Simulation summary

1. P21/c ZrO2 co-doped with 3.12% Al and 3.12% Ga on the cation sublattice, charge-compensated by vacancies on 1.56% of O sites, stress-free, one quasi-random Zr30AlGaO63 cell: r2SCAN+rVV10 monoclinic angle 99.2 degrees, volume per cation site 34.87 Å³